Calculated properties

bare Ir(100) following sulfur adsorption, 6.8 × 10¹⁴ cm⁻² S added, A = 1.18 nm² per surface cell by rev-vdW-DF2//r²SCAN+rVV10 (remark: r2SCAN+rVV10 missed its lab check on level shifts) → work function Φ 5.03 eV, Δφ vs. the unmodified surface -0.78 eV
initially bare Ag(100), after adsorbing 6.0 F per nm², 1.33 nm² cell by rev-vdW-DF2//r²SCAN+rVV10 (remark: r2SCAN+rVV10 missed its lab check on level shifts) → work function Φ 6.17 eV, Δφ vs. the unmodified surface 1.65 eV